Cr2MoVN4 (P3m1), +2.4% biaxial strain in the (0001) plane
functional: r²SCAN
mean atomic volume: 9.0 Å³/atom

BeCd2S3 (P-3m1)
functional: N12-SX
calculated minimum direct band gap: 1.956 eV

Sc2PdAg (Fm-3m, No. 225)
functional: GGA-PBEsol
N(E) within ~0.2 eV of EF: 0.798 states/eV per atom
mean Fermi velocity ⟨vF⟩: 4.762 10⁵ m/s
GH: 35.37 GPa
aggregate Young's modulus Y (VRH): 95.69 GPa
elastic constant C11: 144.4 GPa
elastic constant C12: 90.23 GPa

CdCl2 (cadmium chloride) (P3m1, No. 156)
functional: HSE06+D3(BJ)
minimum optical phonon frequency ω_min at the Γ point (imaginary modes negative): 21.44 cm⁻¹